Computed values

WC run on Cs2Pb2STe2 (space group C2/m) finished: theoretical smallest direct gap = 1.373 eV
r2SCAN run on rhombohedral GaMn3Zr2 (space group #166), pressurized to 5 GPa finished: density of states within about 0.2 eV of the Fermi level = 0.808 states/eV per atom
G0W0+BSE run on cubic Cl4Si (space group #217), pressurized to 1 GPa finished: binding energy of the lowest direct exciton = 2.523 eV, energy of the lowest bright exciton = 8.008 eV, refractive index at 589 nm with excitons = 1.605
SevenNet-l3i5 (machine-learned potential) run on orthorhombic Al4O4Si (space group #36) finished: volume = 16 Å³/atom
MACE-MPA-0 (machine-learned potential) run on USn (space group R-3m), +2.4% uniaxial strain along [0001] finished: volume = 24 Å³/atom
r²SCAN+rVV10 run on A15 Cr3Pt (space group Pm-3n), at 10 GPa finished: density of states within about 0.2 eV of the Fermi level = 1.337 states/eV per atom
GW (G₀W₀@HSE06) run on CdTiSi2O7 (space group C2) finished: onset of strong absorption (10 per μm) = 5.940 eV, reflectance at 589 nm = 8.347 %, refractive index at 589 nm = 1.813, extinction coefficient at 589 nm = 0.000, refractive index at 193 nm = 2.358, extinction coefficient at 193 nm = 0.740
rev-vdW-DF2 run on tetragonal Ni3Pt5 (space group #119) (remark: doubtful: it includes the strain energy of another functional's geometry) finished: energy of formation = 0.0 eV/atom